* a-InGaZnO4 (cooling rate 270 K/ps), O atom (bonded to 1 In, 1 Ga and 2 Zn at 1.92 to 2.26 Å), pristine, quenched model 3: LAK on r2SCAN geometries (remark: such values missed their lab check; a learned potential made the glass) ¹⁷O quadrupolar coupling constant C_Q -0.97 MHz